Crystal & Theory & Remark & cv (harmonic, 500 K) [J/g·K] & cv (harmonic, 600 K) [J/g·K] \\
\hline
melt-quenched amorphous SiB1.611C0.167 (2.074 g/cc) & r2SCAN+rVV10 & a learned potential made the glass & 1.20 & 1.27 \\